Simulation summary

1. B2Al3N5 [Imm2]: MS-B86bl (remark: doubtful) orientationally averaged effective hole mass (harmonic average) 0.792 m_0
2. Ba2BiNbO6 [C2/m, monoclinic]: mBEEF (remark: doubtful) orientationally averaged effective hole mass (harmonic average) 0.374 m_0
3. Sr2BaCa3N2Sb2 [Fmmm, orthorhombic]: r²SCAN orientationally averaged effective hole mass (harmonic average) 0.267 m_0, Voigt–Reuss–Hill shear modulus 43.06 GPa, Hill Young's modulus E_H 101.8 GPa, mixing energy relative to SrCa2NSb and SrBa2NSb in the P4/mmm structure 25.95 meV atom⁻¹, ν (Hill average) 0.182, polycrystalline longitudinal sound velocity 4.992 km/s
4. PbSnSSe [R3m, rhombohedral]: r²SCAN orientationally averaged effective hole mass (harmonic average) 0.150 m_0
5. Sr5Se4Te [I4/m, tetragonal]: BEEF-vdW orientationally averaged effective hole mass (harmonic average) 0.443 m_0
6. Sn3GeSSe7 [Cm, monoclinic]: r2SCAN+D3(BJ) (remark: doubtful) orientationally averaged effective hole mass (harmonic average) 0.411 m_0
7. BaScAuS3 [Cmcm, orthorhombic]: GGA-PBEsol orientationally averaged effective hole mass (harmonic average) 0.609 m_0, Voigt–Reuss–Hill shear modulus 33.15 GPa, Hill Young's modulus E_H 84.68 GPa, ν (Hill average) 0.277, polycrystalline longitudinal sound velocity 4.220 km/s
8. ZrSHBr [R3m, rhombohedral]: r2SCAN+D3(BJ) orientationally averaged effective hole mass (harmonic average) 1.013 m_0
9. GaAl7Sb8 [Pmm2, orthorhombic]: r²SCAN orientationally averaged effective hole mass (harmonic average) 0.180 m_0
10. GaSF [P3m1, trigonal]: HSE06+D3 orientationally averaged effective hole mass (harmonic average) 0.551 m_0
11. HfSSe [C2/m, monoclinic]: r2SCAN+D3(BJ) orientationally averaged effective hole mass (harmonic average) 0.302 m_0
12. K2Li2TiS4 [P1]: r²SCAN (remark: doubtful) orientationally averaged effective hole mass (harmonic average) 5.236 m_0
13. Na2ZnSiSe4 [I-4, tetragonal]: GGA-PBEsol orientationally averaged effective hole mass (harmonic average) 0.498 m_0, C11 62.68 GPa, C12 24.78 GPa, C13 27.08 GPa, C33 24.54 GPa
14. CaTlBr3 [P21/m], sheet, 1 layer: r2SCAN+rVV10 (remark: doubtful) orientationally averaged effective hole mass (harmonic average) 8.121 m_0
15. YAgS2 [P3m1, trigonal]: GGA-PBEsol orientationally averaged effective hole mass (harmonic average) 0.557 m_0, Voigt–Reuss–Hill shear modulus 19.26 GPa, Hill Young's modulus E_H 53.08 GPa, C11 116.7 GPa, C12 52.94 GPa
16. HfSnPtS2Se4 [Cm]: rev-vdW-DF2 orientationally averaged effective hole mass (harmonic average) 0.515 m_0, mixing energy relative to Sn2PtS2Se4 and Hf2PtS2Se4 in the Cm structure 9.267 meV atom⁻¹
17. HfSe2 [C2/m, monoclinic]: optB88-vdW orientationally averaged effective hole mass (harmonic average) 0.266 m_0
18. Y6Ga2Se9S3 [P1, triclinic]: GGA-PBEsol (remark: doubtful) orientationally averaged effective hole mass (harmonic average) 0.494 m_0
19. Mo3S2Se4 [Cm, monoclinic], 2D form, thickness of 2 layers: r²SCAN orientationally averaged effective hole mass (harmonic average) 1.203 m_0
20. Ca2MgS3 [P-3m1, trigonal]: MS0 orientationally averaged effective hole mass (harmonic average) 0.586 m_0
21. CaZnSbH [R-3m, rhombohedral]: optB88-vdW orientationally averaged effective hole mass (harmonic average) 0.154 m_0
22. Zn2SiF8 [C2/m]: AM05 (remark: doubtful) orientationally averaged effective hole mass (harmonic average) 3.123 m_0
23. Zn3SeTe2 [Cc]: DFT-LDA orientationally averaged effective hole mass (harmonic average) 0.187 m_0
24. CdZn4Se4Te [Imm2, orthorhombic]: DFT-LDA (remark: doubtful) orientationally averaged effective hole mass (harmonic average) 0.536 m_0
25. RuTlF6 [R-3m]: r2SCAN+SOC (remark: doubtful) orientationally averaged effective hole mass (harmonic average) 2.806 m_0
26. Ba2Bi2S5 [C2/m, monoclinic]: r²SCAN orientationally averaged effective hole mass (harmonic average) 0.370 m_0
27. HgAlGaSe2 [C2/m, monoclinic]: AK13 (remark: doubtful) orientationally averaged effective hole mass (harmonic average) 1.593 m_0
28. CsRbPdSe2 [C2/m, monoclinic]: BEEF-vdW (remark: doubtful) orientationally averaged effective hole mass (harmonic average) 1.574 m_0
29. Al3GaS6 [Cm, monoclinic]: DFT-LDA orientationally averaged effective hole mass (harmonic average) 0.770 m_0
30. Rb5Cl4I [I4/mmm, tetragonal]: SG4 orientationally averaged effective hole mass (harmonic average) 1.072 m_0
31. TaO2I [Cmcm, orthorhombic], 2D form, thickness of 2 layers: r2SCAN+D3(BJ) orientationally averaged effective hole mass (harmonic average) 0.619 m_0
32. Cu2CoIrS4 [Pm, monoclinic]: GGA-PBEsol orientationally averaged effective hole mass (harmonic average) 1.088 m_0, Voigt–Reuss–Hill shear modulus 30.82 GPa, Hill Young's modulus E_H 85.08 GPa, highest zone-center phonon frequency of the computed cell 442.6 cm-1, mixing energy relative to CuIrS2 and CuCoS2 in the P21/m structure 13.43 meV atom⁻¹, ν (Hill average) 0.380